crystal & symmetry & case & method & remark & result \\
\hline
Mg$_3$RuPd$_2$InPb$_2$ & Amm2 & - & r2SCAN meta-GGA & - & calculated density 8.726 g/cc; avg. NN distance r$_{NN}$ 2.796 Å; length of lattice vector a 3.397 Å; unit cell dimension b 13.28 Å; c 7.729 Å; average of the 4 shortest interatomic distances from the Pb site 2.783 Å \\
NaIrS$_2$ & P$\bar{3}$m1 & - & DFT (PBEsol) & - & mean atomic volume 18 Å³/atom \\
C2F4 & P21/c & at 4 GPa & r2SCAN+D3(BJ) & - & mean atomic volume 10 Å³/atom \\
Cr$_3$Fe & Cmcm & - & r2SCAN meta-GGA & doubtful & magnetic moment per atom 0.4 μB per atom \\
CdMnOS & Pmmn & ↑↑↓↓ & WC & - & magnetic moment per atom 0.0 μB per atom \\
In$_3$AsSb$_2$ & P$\bar{3}$m1 & under uniaxial strain of -1.6% in the [0001] direction & r2SCAN meta-GGA & - & length of lattice vector a 4.191 Å; c 20.78 Å; calculated density 6.964 g/cc; avg. NN distance r$_{NN}$ 2.941 Å; shortest Sb–neighbor distance in the first coordination shell 2.994 Å; longest center-to-vertex distance in the Sb coordination polyhedron 3.083 Å \\
TlPbBr$_3$ & Pnma & - & SevenNet-0 (machine-learned potential) & without LO-TO splitting & highest optical phonon frequency at Γ 110 cm⁻¹ \\
IrCo$_3$CuAl$_3$ & P4mm & - & BLYP & doubtful: it includes the strain energy of another functional's geometry & formation energy -0.3 eV atom⁻¹ \\